DFT results

CuTi2SbO6 (Pbca) by r2SCAN+rVV10 → formation energy per atom -2.42 eV/atom
MgNi2Pd9Te2 (P4/mmm) by PBEsol → formation energy per atom -0.25 eV/atom